Simulation summary

We ran GGA-PBEsol on a (010)-oriented Ta3CN2 surface in Amm2 (4.6 Å slab) and found that its surface formation energy is 3.55 J m⁻².
When a (11-20)-oriented BiSrSbO6 surface in P312 (8.2 Å slab) is calculated with PBE+D3(BJ) (remark: doubtful: it includes the strain energy of another functional's geometry), the surface formation energy is 1.33 J m⁻².